{"compound": "hydroxylated α-cristobalite SiO2(101) (4.9 OH/nm², single silanols)", "system": "etch step (*O)2SiCl2 + HCl(g) → (*O)SiCl3 + *OH (HCl breaking the Si-O back bond; once the site has reacted with 1 HCl), 1.63 nm² slab model", "method": "HSE06-D3(BJ)//r2SCAN+rVV10", "remark": "r2SCAN+rVV10 missed its lab check on barriers", "activation barrier (from the adsorbed state) [eV]": 1.81, "transition-state energy (relative to the separated reactants) [eV]": 1.38, "reverse barrier [eV]": 0.67}
{"compound": "Ge(100)-(2×1):H with one H per dimer atom", "system": "etch step (*Ge)2(*GeH)Ge• + CH3Cl(g) → (*Ge)2(*GeH)GeCl + CH3(g) (the dangling bond taking Cl from CH3Cl), 1.28 nm² slab model", "method": "HSE06-D3(BJ)//r2SCAN+rVV10", "remark": "this method missed its lab check on barriers; semilocal DFT tends to lower or remove radicals' barriers", "activation barrier (from the adsorbed state) [eV]": 0.63, "transition-state energy (relative to the separated reactants) [eV]": 0.34, "reverse barrier (from the adsorbed products) [eV]": 0.43, "overall barrier (largest rise from any state to a later one, desorption included) [eV]": 0.63}